Simulation summary

alpha-zinc pyrovanadate, neutral vanadium vacancy, V-rich growth conditions / r2SCAN / defect formation energy 12.1 eV
Hf4ZrN6 in Cmcm, neutral N vacancy, N-rich / r2SCAN / defect formation energy 3.5 eV
RbCuO in I4/mmm, neutral oxygen vacancy, O-rich growth conditions / r2SCAN / defect formation energy 4.3 eV
Sn₃Te₄ in R-3m, neutral tellurium vacancy, Te-rich growth conditions / r2SCAN+rVV10 / defect formation energy 1.2 eV
hübnerite (manganese tungsten oxide), neutral tungsten vacancy, W-rich growth conditions / r2SCAN+U / defect formation energy 11.4 eV
WC-type VN in P-6m2, neutral N vacancy, N-rich / r2SCAN / defect formation energy 3.9 eV
Mg₅Pt₃ in C2/m, neutral platinum vacancy, Pt-rich growth conditions / r2SCAN / defect formation energy 1.9 eV
Hf₄N₅ in I4/m, neutral nitrogen vacancy, N-rich growth conditions / r2SCAN / defect formation energy 3.7 eV
bismuth disulfide in C2/m, neutral sulfur vacancy, S-rich growth conditions / HSE06+D3 / defect formation energy 0.8 eV
Zr₂InC MAX phase, neutral carbon vacancy, C-rich growth conditions / r2SCAN / defect formation energy 3.6 eV
Tl2HgSiTe4 in I-42m, neutral Te vacancy, Te-rich / r2SCAN / defect formation energy 1.6 eV
Gd₃YV₄O₁₆ in C222, neutral vanadium vacancy, V-rich growth conditions / r2SCAN+U / defect formation energy 12.6 eV
Cd2GeS4 in I-42m, neutral S vacancy, S-rich / r2SCAN / defect formation energy 2.1 eV
stannite-type CuZn₂InSe₄, neutral selenium vacancy, Se-rich growth conditions / r2SCAN+rVV10 / defect formation energy 3.0 eV
Gd₃Y₅O₁₂ in P1, neutral oxygen vacancy, O-rich growth conditions / r2SCAN / defect formation energy 6.9 eV
Ge3Te4 in R-3m, neutral Te vacancy, Te-rich / r2SCAN+D4 / defect formation energy 0.7 eV